First-principles data

Compound	System	Method	Remark	Transition level above valence band of GaN (+3/+2) [eV]
N-vacancy defect near the interface between Si3N4 and GaN(1-100)	1.6 Å into the GaN from interface 2, at a site bonded to 4 Ga	TASK	one site in one model; a metastable level in HSE06; not converged with the cell's size; the same calculation in HSE06 missed its lab check	0.43